| Formula | Symmetry | Case | Method | Remark | Density of states within about 0.2 eV of the Fermi level [states/eV per atom] |
|---|---|---|---|---|---|
| Ti3FeIr2 | P4/mmm | (110) surface, 10.3 Å film | DFT-LDA | - | 0.935 |
| hexagonal Mg5Zn(11-20) surface | P-6m2 | 6.3-Å-thick slab | DFT-LDA | - | 0.423 |
| orthorhombic TiV5(100) surface | Cmmm | 4.3-Å-thick slab | TM | - | 1.183 |
| rhombohedral WB2 (tungsten diboride) | R-3m | (11-20)-oriented surface, 6.0-Å-thick slab | HSE | - | 0.258 |
| hexagonal CaAu3Zn3(0001) surface | P6_3/m | 8.4-Å-thick slab | r²SCAN | - | 0.369 |
| tetragonal NiAu4(110) surface | I4/m | 13.4-Å-thick slab | r²SCAN | - | 0.505 |
| tetragonal BaFe2Se4 | I4/m | - | MVS | not the ground state; doubtful | 0.803 |
| Ca3Sn | P63/mmc | (0001) surface, 11.1 Å film | GGA-PBEsol | - | 0.766 |